Simulation summary

| Compound | Case | Method | Remark | Maximum Ru–C bond distance in the adsorbate [angstrom] | Maximum C–O bond distance in the adsorbate [angstrom] |
|---|---|---|---|---|---|
| Ru(dmbd)(CO)3 adsorbed on Al-terminated RuAl(100) precovered with 22.3 Ru per nm² | 1.61 nm² cell, dmbd: 2,3-dimethylbutadiene | rev-vdW-DF2 | an adsorbed state may be short-lived; it may split as it lands; the search may have missed a lower arrangement of the layer | 2.27 | 1.30 |